Calculated properties

amorphous SiO2 with 4.1 OH per nm², reaction O-H* + Ru(C6H6)(chd) → O-Ru(C6H6)(chd·H)* (Ru(C6H6)(chd) = (benzene)(1,3-cyclohexadiene)ruthenium) at a full inhibitor layer of (dimethylamino)trimethylsilane (bound by SiMe3(NMe2) + H* → SiC3H9* + C2H7N; 2.8 per nm²), less one molecule per cell,, 1.45 nm² cell | r²SCAN+rVV10 (remark: an unconfirmed saddle; one patch of a glass that a learned potential made; the slab has a lower form) | q_Bader of the reacting O atom at the transition state: -1.57 e | q_Bader of the reacting H atom at the transition state: 0.02 e | q_Bader of the reacting Ru atom at the transition state: 0.85 e | q_Bader of the reacting C atom at the transition state: 0.01 e
second transition state in the aqueous cleavage of the P-O bond of [PH(O)2-OCH2CH3]⁻ by OH⁻, 3 further explicit waters, etchant at 1 mol/L, associative path; at this point: P-O breaks and H transfer | ωB97M-V/SMD//B3LYP-D4 (remark: continuum solvation is poor at so high a charge) | Wiberg bond order between the central P and the leaving O: 0.30 | partial charge on the central P from IAO population analysis: 1.90 e | leaving O atom charge (IAO): -0.77 e